First-principles data

formula & space group & case & lab value & functional & result \\
\hline
Na3Au3Sb2 & R-3m & - & - & r2SCAN meta-GGA & mass per unit volume 7.46 g/cm^3; cohesive energy 2.76 eV per atom; total DOS at the Fermi energy 0.01 per eV per atom \\
CrPSe & P213 & - & - & DFT (PBE) & mass per unit volume 5.04 g/cm^3; ΔE vs. competing phases 134 meV atom⁻¹; cohesive energy 3.74 eV per atom \\
ThPb intermetallic & P6$_3$/mmc & - & ThPb (tetragonal, related to α-ThSi2, I41/amd): density 12.51 g/cm³ (X-ray density, X-ray powder diffraction) & r2SCAN meta-GGA & mass per unit volume 10.33 g/cm^3; cohesive energy 4.67 eV per atom; total DOS at the Fermi energy 0.609 per eV per atom \\
Cs$_2$CuScCl$_6$ (cesium copper scandium chloride) & Fm$\bar{3}$m & - & - & r²SCAN+rVV10 & mass per unit volume 3.80 g/cm^3; ΔE vs. competing phases 24 meV atom⁻¹; cohesive energy 3.91 eV per atom \\
LuCuAu intermetallic & Imm2 & - & - & r2SCAN meta-GGA & mass per unit volume 12.93 g/cm^3; ΔE vs. competing phases 66 meV atom⁻¹; cohesive energy 4.46 eV per atom; total DOS at the Fermi energy 0.48 per eV per atom \\
Mg4Ni6SiP & R-3m & - & - & r2SCAN meta-GGA & mass per unit volume 5.51 g/cm^3; ΔE vs. competing phases -9 meV atom⁻¹; cohesive energy 4.04 eV per atom; total DOS at the Fermi energy 0.28 per eV per atom \\
CaZn$_2$Sb$_2$ (calcium zinc antimonide) & P$\bar{3}$m1 & - & - & r²SCAN+rVV10 & mass per unit volume 5.48 g/cm^3; ΔE vs. competing phases -40 meV atom⁻¹; cohesive energy 2.79 eV per atom \\
Cs4Sn9 & I4mm & no spin & - & DFT (PBE) & mass per unit volume 4.32 g/cm^3; cohesive energy 2.68 eV per atom \\